First-principles data

O vacancy near the interface of monoclinic HfO2 with its (001) face on amorphous SiO2, 0.8 Å into the monoclinic HfO2 from interface 2, total charge 0, reaction: among the atoms of the O vacancy + H2, a step that forms Hf-H / RPBE (remark: one path at one site in one model; a more direct path may be much lower; the start was held apart, and is no minimum; a doubtful saddle; no saddle lies above both ends; not checked against measurements) / forward activation energy 0.00 eV